Computed values

(101)-oriented alpha-cristobalite SiO₂ with 4.9 surface NH₂ sites per nm², band of the Si-N stretch of NH bonded to Hf and Si (one mode per cell) at the reacting site after the step N-H* + Hf(NEtMe)4 → N-Hf(NEtMe)3* + HNEtMe, computational cell 1.6 nm² in area by rev-vdW-DF2 (remark: one of several forms of this termination; the product may have lower forms) -> average bond length for the stretching mode 1.702 Å
Ru(0001) with 0.25 ML of O in hcp hollows, (2×2), band of the symmetric C-H stretch of CH3 bonded to N (6 modes per cell) at the reacting site after the step Ti(NMe2)4 → Ti(NMe2)3* + NMe2*, computational cell 1.0 nm² in area by r2SCAN+rVV10 (remark: the product may have lower forms) -> average bond length for the stretching mode 1.102 Å, longitudinal Cartesian force constant between the bonded atoms 27.3 eV/Å²
β-Si3N4(0001) with 6.0 NH2 and 6.0 NH per nm², band of the antisymmetric N-H stretch of NH2 bonded to Hf and N (one mode per cell) at the reacting site after the step N-HfCl3* + N2H4 → N-HfCl2(NHNH2)* + HCl (earlier: HfCl4 binds at N-H and loses Cl as HCl), 1.5 nm² cell by rev-vdW-DF2 (remark: the product may have lower forms) -> average bond length for the stretching mode 1.026 Å
AlN(10-10), with one OH on each top Al and one H on each top N, band of the O-H stretch of weakly hydrogen-bonded OH bonded to Al (one mode per cell) at the reacting site after the step O-H* + HfCl4 → O-HfCl3* + HCl, 0.9 nm² cell by HSE06-D3(BJ) (remark: the product may have lower forms) -> average bond length for the stretching mode 0.957 Å